Calculated properties

reaction SiCl3* → SiCl2* + Cl* on Si-terminated ZrSi2(021) (axes c < a < b) by harmonic transition-state theory on optB88-vdW//rev-vdW-DF2 (remark: the same calculation in rev-vdW-DF2 missed its lab check on barriers; the barrier may be too low, as DFT didn't follow the whole path) => base-10 logarithm of the forward reaction rate constant in s⁻¹ at 200 °C 8.4, base-10 logarithm of the forward reaction rate constant in s⁻¹ at 300 °C 9.1, base-10 logarithm of the forward reaction rate constant in s⁻¹ at 400 °C 9.6, base-10 logarithm of the per-site reverse rate constant in s⁻¹ at 300 °C and unit coverages 4.0
surface step SiH3CH3(ads) → CH3(ads) + SiH3(ads) on CsCl-structured RuSi(110) with mixed Ru/Si termination by rev-vdW-DF2 (remark: this method missed its lab check; it probably has a faster way to split) => forward barrier Ea,fwd, referenced to the adsorbed reactant 1.39 eV, TS energy vs. gas-phase reactant -0.26 eV
Ga-Zn-O in the amorphous phase (Ga:Zn at. ratio 1:5), Zn atom (neighbours O at 1.90, 2.01, 2.02 and 2.13 Å; nearest metal Zn at 2.85 Å; 3.02 Å from the defect) at an O vacancy (charge +1; the missing O was bonded to 2 Ga and 1 Zn; nearest metals Ga at 1.6 Å, Zn at 2.0 Å, Ga at 2.9 Å, Zn at 3.0 Å and Ga at 3.4 Å) by HSE06 on r²SCAN geometries (remark: a learned potential made the glass; this form is never the stable one in HSE06) => local s spin magnetization inside the PAW sphere -0.002 electrons, np↑ − np↓ within the atomic PAW sphere -0.001 electrons, local d spin magnetization in the PAW sphere 0.002 electrons
the reaction CH2CH* → CH2* + CH* on Si-terminated TiSi(210) (axes b < c < a) by rev-vdW-DF2 (remark: not checked against measurements) => ΔE_rxn (species adsorbed separately) 0.16 eV
amorphous As2Se3, reaction As-Se + H2O → As-OH + H-Se of one molecule with one As-Se bond, at one 2.4 Å bond picked for a low transition state and for a low product, with the attacked As bonded to 3 Se, and the leaving Se to 2 As at an angle of 86° to the bond by PBE0-D3(BJ) on r²SCAN+rVV10 geometries (remark: a learned potential made the glass) => calculated Eg (Γ point, unreacted cell without the molecule) 2.62 eV, calculated HOMO–LUMO gap of the reactant-complex cell at Γ 2.47 eV
Ni(PF3)4(ads) → Ni(PF3)3(ads) + PF3(ads) on mixed-terminated (Al/Ni) NiAl(110) by optB88-vdW//rev-vdW-DF2 (remark: the same calculation in rev-vdW-DF2 missed its lab check) => forward barrier Ea,fwd, referenced to the adsorbed reactant 1.20 eV, TS energy vs. gas-phase reactant 0.57 eV
F2 adsorption complex on clean W(110), coverage 0.88 per nm², reacted: split into 2 × F (on W), 1 F-F bond opened by vdW-DF2 => shortest F(adsorbate)-W(surface) bond length 2.18 Å
amorphous HfO2 with 6.7 F per nm², reaction Hf* + 4 F* + Al(CH3)3(g) → Hf vacancy + HfF3(CH3)(g) + AlF(CH3)2(g) at a top Hf atom (originally bonded to 5 F and 1 O), 1.19 nm² cell by rev-vdW-DF2//r²SCAN+rVV10 (remark: r2SCAN+rVV10 missed its lab check on which materials etch; one patch of a glass that a learned potential made; the surface is metastable, as it has a lower form) => overall reaction energy per atom removed 3.51 eV
4H-silicon carbide, strontium dopant on a silicon site (Sr_Si), 4H polytype, quasi-cubic (k) Si site, charge -2, no free-carrier scattering, averaged over directions by PBEsol (partly with r²SCAN force constants) + T-matrix and Boltzmann transport (remark: the same calculation in r2SCAN missed its lab check on dopants that give free carriers; the defect's scattering is probably a little low; may not be converged in the phonon mesh; from a small supercell, whose images affect the defect strongly) => κph (T = 300 K, n_def = 1 × 10¹⁷ cm⁻³) 421 W/(m K), lattice component of the thermal conductivity at 300 K with 1 × 10¹⁸ defects per cm³ 398 W/(m K), κL at 300 K with 1 × 10¹⁹ defects/cm³ 301 W/(m K), lattice thermal conductivity κL (300 K, 1e20 defects/cm³) 134 W/(m K)
dissociative attachment process e + ZnFI → I⁻ + ZnF in the gas phase by r²SCAN-D4//ωB97X-D3(BJ) (remark: not checked against measurements) => thermodynamic energy threshold E_thr at 0 K 0.23 eV
bare Ru(0001) slab, reaction AlMe2(OiPr) → AlMe(OiPr)* + Me* (AlMe2(OiPr) = isopropoxodimethylaluminium) at a full inhibitor layer of butanethiol (bound by BuSH → C4H9S* + ½ H2; 5.7 per nm²), less one molecule per cell,, 1.57 nm² cell by r²SCAN+rVV10 (remark: not checked against measurements) => energy of the adsorbed products relative to the separated reactants -1.41 eV
H-covered Si(001)-2×1, strained by +1.5% in its plane, reaction H* + H* → H2(g) (recombinative desorption; both atoms leave one Si atom) with both atoms from the first of two neighbouring top atoms that aren't dimerised (SiH-H and SiH-H), 2.44 nm² cell by ωB97M-V//r²SCAN+rVV10 with a CCSD(T) cluster correction (remark: r2SCAN+rVV10 missed its lab check on barriers; includes a rearrangement after desorption) => overall activation energy, largest rise from any state to a later one, with desorption included 2.12 eV